DFT results

[r2SCAN+rVV10 with HSE06 band edges] P63/m Si3N4(11-20) on P42/mnm SnO2(100): VBM of Si3N4 relative to SnO2 = 2.64 eV, CBM of Si3N4 relative to SnO2 = 5.58 eV
[r2SCAN+rVV10 with HSE06 band edges] LiCoO2(0001)/Mg2Sn(111) interface: VBM of LiCoO2 relative to Mg2Sn = -3.91 eV, CBM of LiCoO2 relative to Mg2Sn = 0.30 eV